r²SCAN+rVV10 predicts that Na4SrCaV8O24 in P422 (remark: doubtful: it includes the strain energy of another functional's geometry) has an energy relative to the composition-weighted average of Na2SrV4O12 and Na2CaV4O12 in their P4/nbm forms of 0.873 meV atom⁻¹.